With HSE06, we obtain for the (11-20) surface of LiRuO3 (R-3c) (5.1 Å film) a work function φ of 5.74 eV.

Calculations on an ultrathin sheet of SnTi2NbS8 (C2) (1 layer) with r2SCAN yield a work function φ of 5.70 eV.

With r2SCAN+rVV10, we obtain for the (100) surface of Zr3CoSi2 (Pnma) (10.5 Å film) a work function φ of 4.06 eV.

With r2SCAN+SOC, we obtain for the (110) Au4Ca5Ge surface (P4/mmm) (7.5 Å film) a work function φ of 2.98 eV.

With r2SCAN, we obtain for the (11-20) BiInSc4N2 surface (P-6m2) (8.2 Å film) a work function φ of 3.44 eV.

With r2SCAN, we obtain for a slab cut parallel to the (100) plane of Ti2WHfO8 (about 10 Å thick ({100} on the underlying tetragonal axes), with Se for the outermost O) a work function φ of 5.40 eV.

With HSE06, we obtain for the (110) NiPdPt3Fe5 surface (P4mm) (3.8 Å film) a work function φ of 4.80 eV.

With HSE12+SOC, we obtain for the (010) surface of MoIr5 (C2/m) (3.8 Å film) a work function φ of 5.24 eV.

Calculations on the (110) AuMg2Sr surface (Cmcm) (12.3 Å film) with HSE06 yield a work function φ of 3.37 eV.

With r2SCAN, we obtain for the (110) MnCrVTi surface (F-43m) (8.2 Å film) a work function φ of 4.68 eV.

With r2SCAN, we obtain for the (11-20) PtRh2Ir surface (R-3m) (12.2 Å film) a work function φ of 4.83 eV.

With rev-vdW-DF2, we obtain for a slab cut parallel to the (0001) plane of In3Ir2 (about 11 Å thick) a work function φ of 4.60 eV.